First-principles data

crystal, symmetry, case, functional, remark, ⁶⁹Ga quadrupolar coupling constant CQ [MHz], η
wurtzite GaN, P63mc, "Fe on Ga's site next to a vacancy of N, charge +2, spin 2, about Cs symmetry, nucleus: Ga with 4 N at 1.94 to 1.96 Å, 3.2 Å from the atom with the most spin, mean of 2 alike", HSE06, "the sign means little, as η is near 1", 5.94, 0.95